VTa<sub>4</sub>HfC<sub>4</sub> (P2/m, #10)
functional: r2SCAN+SOC
density of electronic states g(E) within roughly 0.4 eV on either side of the Fermi level: 0.320 states/eV per atom

Ba3NbTi2O9 (P-3m1), neutral Ti vacancy, 30-atom cell
functional: PBEsol
density of electronic states g(E) within roughly 0.4 eV on either side of the Fermi level: 0.615 states/eV per atom

Y<sub>8</sub>GeAs<sub>3</sub>Te<sub>3</sub> (R-3m, #166), C<sub>i</sub><sup>0</sup>, 30-atom cell
functional: r2SCAN+SOC
density of electronic states g(E) within roughly 0.4 eV on either side of the Fermi level: 0.311 states/eV per atom

ZnAu<sub>2</sub>Mg<sub>4</sub> (R-3m, #166), Sn<sub>Zn</sub>, 1 in 7
functional: HSE06
density of electronic states g(E) within roughly 0.4 eV on either side of the Fermi level: 0.267 states/eV per atom